First-principles data

## polar orthorhombic Hf$_{0.5}$Zr$_{0.5}$O$_{2}$ (space group 29) with a cation-site Ti fraction of 6.25%, in-plane cell vectors of the polar phase's (001) plane scaled by -1% biaxial strain, own orientation of lowest energy, one special quasi-random Hf$_{15}$Zr$_{15}$Ti$_{2}$O$_{64}$ cell
r2SCAN results
remark: not checked against measurements
shortest edge of the pseudocubic cell: 4.980 Å
middle edge of the pseudocubic cell: 5.093 Å
longest edge of the pseudocubic cell: 5.212 Å

## the B20 CoSi(001) / one sheet of graphene / B20 CoSi(001) junction, listed from the bottom up, matched at 4:15:4 surface cells, strained by up to 1.5%, each crystal's close-packed rows turned from the last one's by 7° then 7°, taking the sheet's zigzag rows
r²SCAN+rVV10 results
remark: an idealized interface; a lower structure may exist
net Bader charge per area of the lower CoSi: 0.1 e/nm²
net Bader charge per area of the graphene: -0.2 e/nm²
net Bader charge per area of the upper CoSi: 0.1 e/nm²

## 2×1-reconstructed Si(001), otherwise H-terminated, reaction Si2H6(g) → SiH3* + SiH3* (dissociative adsorption; SiH3 goes to the As atom and SiH3 to the Si atom) at the two atoms of one dimer (bare Si and bare As), periodic surface cell, 2.36 nm²
HSE06-D3(BJ)//r²SCAN+rVV10 results
remark: not checked against measurements; its electronic state is in doubt
reaction energy (from the separated reactants to the product): -0.82 eV

## amorphous InGaZnO4 (cooled at 3 K/ps), Zn atom (bonded to 4 O; 3.49 Å from the defect) at an O vacancy holding one H (charge +1; as H on metal; the missing O was bonded to 2 Ga and 1 Zn; nearest metals Ga at 1.7 Å, Zn at 1.8 Å, Ga at 2.1 Å, Zn at 3.6 Å and In at 3.6 Å)
LAK on r²SCAN geometries results
remark: such values missed their lab check; a learned potential made the glass; includes a lasting rearrangement of the glass
quadrupole coupling C_Q of ⁶⁷Zn: 27.3 MHz

## ilmenite-type silver bismuthate, r2SCAN-relaxed structure
PBEsol results
product ρλ of resistivity and mean free path (constant mean free path, along a): 143 ×10⁻¹⁶ Ω m²
product ρλ of resistivity and mean free path (constant mean free path, along c): 113 ×10⁻¹⁶ Ω m²
product ρλ of resistivity and mean free path (constant mean free path, from the conductivity's mean over directions): 132 ×10⁻¹⁶ Ω m²

## a single Sn adatom on monolayer MoS2, unreacted with the surface
HSE06+D3(BJ)//r²SCAN+rVV10 results
remark: the same calculation in r2SCAN+rVV10 missed its lab check
binding energy against the free atom (positive if bound): 1.36 eV

## gaseous ReH, name: rhenium monohydride
B2GP-PLYP-D3(BJ)//ωB97X-D3(BJ) results
remark: not checked against measurements
vertical ionization energy: 7.46 eV
adiabatic ionization energy: 7.46 eV
vertical electron affinity: 0.62 eV
adiabatic electron affinity: 0.69 eV

## bare monoclinic HfO$_{2}$($\bar{1}$11) substrate, ordered monolayer of the carboxylic acid C19H38O2 (R-COOH → RCOO* + H*, R = octadecyl, H* on a surface anion), 2.29 molecules/nm², 1 per cell
r²SCAN+rVV10 on rev-vdW-DF2 geometries results
remark: this kind of calculation missed its lab check; such changes were mostly too negative
change in work function on coating (the step in the vacuum level, with no band bending): -1.44 eV

## clean Ni(100) surface after uptake of 1.0 N atoms/nm², 0.96 nm^2 surface supercell
RPBE//r²SCAN+rVV10 results
remark: its electronic state is in doubt; r2SCAN+rVV10 missed its lab check on level shifts
work function: 4.83 eV
change in work function from the unmodified surface: 0.05 eV

## gas-phase dissociative ionization e⁻ + C6HF5 → C6HF4 (SMILES Fc1[c]cc(F)c(F)c1F) + F⁺ + 2 e⁻, parent molecule: pentafluorobenzene
ωB97M-V//ωB97X-D3(BJ) results
thermochemical threshold energy at 0 K: 22.81 eV

## In-Zn-O in the amorphous phase (In:Zn at. ratio 1:3), O atom (bonded to 2 In and 2 Zn; 3.91 Å from the defect) at an O vacancy holding one H (charge +1; as H on metal; the missing O was bonded to 1 In and 3 Zn; nearest metals Zn at 2.0 Å, Zn at 2.0 Å, In at 2.4 Å, Zn at 2.4 Å and Zn at 3.2 Å)
LAK on r²SCAN geometries results
remark: such values missed their lab check; a learned potential made the glass
quadrupole coupling C_Q of ¹⁷O: 3.34 MHz

## CH$_{2}$CHOH adsorbed on the Ru (0001) facet
rev-vdW-DF2 results
zero-point energy change on adsorption: -0.01 eV
net Bader charge on the adsorbate: -0.28 e
work function change on adsorption (one adsorbate per 1.02 nm²): -0.74 eV
highest harmonic wavenumber of the adsorbate: 3496 cm-1

## monolayer of SnSe isostructural with SnS, at +1% biaxial strain, uniform polarization reversal at fixed lattice, s is the path length over all atoms
r²SCAN+rVV10 results
remark: not checked against measurements
energy relative to the start at s = 0.14 Å: 18.0 meV per 4-atom cell
energy relative to the start at s = 0.27 Å: 55.2 meV per 4-atom cell
energy relative to the start at s = 0.45 Å: 81.7 meV per 4-atom cell
energy relative to the start at s = 0.56 Å: 76.6 meV per 4-atom cell
energy relative to the start at s = 0.66 Å: 72.7 meV per 4-atom cell

## isolated neutral Si–Re diatomic system, lowest-energy state found, with respect to the isolated atoms
scalar-relativistic r²SCAN results
remark: not checked against measurements
interaction energy (0.25 Å apart): 9799.4 eV
interaction energy (0.3 Å apart): 6239.1 eV
interaction energy (0.35 Å apart): 4179.3 eV
interaction energy (0.4 Å apart): 2907.7 eV
interaction energy (0.45 Å apart): 2067.9 eV
interaction energy (0.5 Å apart): 1490.2 eV

## the reaction Ti(CH3)(NH)Cl3* + H* → Ti(NH)Cl3* + CH4* on N/Ti-terminated TiN(100)
harmonic transition-state theory on optB88-vdW//rev-vdW-DF2 results
remark: the same calculation in rev-vdW-DF2 missed its lab check on barriers
log10 of the forward rate constant in s⁻¹ (200 °C, per site at unit coverages): -0.1
log10 of the forward rate constant in s⁻¹ (300 °C, per site at unit coverages): 2.0
log10 of the forward rate constant in s⁻¹ (400 °C, per site at unit coverages): 3.5
log10 of the backward rate constant in s⁻¹ (300 °C, per site at unit coverages): -10.7

## cubic Al2Sc (#227), off-center substitutional Cl at the Al site
PBEsol + defect scattering theory results
remark: not checked against measurements
residual resistivity in the dilute limit: 27.9 μΩ cm per at.%